Computed values

crystal & space group & theory & shear modulus [GPa] & Young's modulus [GPa] \\
\hline
La3CuSn2 & Pnma & DFT (PBEsol) & 25 & 63 \\
Ba1 Tl8 & I4/mmm & r2SCAN+rVV10 & 9 & 24 \\
Dy1 Ge1 Ir1 & Pnma & r2SCAN meta-GGA & 70 & 182 \\
Ta6Co16Si7 & Fm-3m & r2SCAN meta-GGA & 141 & 356 \\
C3 Ce3 Fe1 & Cmcm & r2SCAN meta-GGA & 56 & 143 \\
BaTi4O6 & P4/mmm & r2SCAN+U & 98 & 248 \\
ordered Rb₀.₅Na₀.₅Hg₂ & P6/mmm & r2SCAN+rVV10 & 11 & 27 \\
AgBiS₂ (silver bismuth sulphide) & R3̄m & r2SCAN+D4 & 21 & 56 \\